Calculated properties

crystal, system, functional, remark, "most negative segregation energy among the sites, from the most stable site in bulk Ru (negative = attractive) [eV]"
Ti at the symmetric (10-11)[1-210] tilt GB in Ru (hcp), 1.52 solute atoms per nm², RPBE, the same calculation in r2SCAN missed its lab check, -0.25